{"compound": "IGZO", "space_group": "No. 10", "system": "vanadium on the Ga site, with its cations ordered, net spin 1 μB at charge +1 and 2 μB at charge 0", "method": "DD-r²SCAN", "remark": "the carrier changes its orbital on the way; such barriers missed their lab check, and real ones can be far lower", "classical capture barrier from the configuration-coordinate curves (electron capture at charge +1) [eV]": 0.00, "Marcus capture barrier (electron capture at charge +1) [eV]": 0.00, "Marcus capture barrier (hole capture at charge 0) [eV]": 0.41}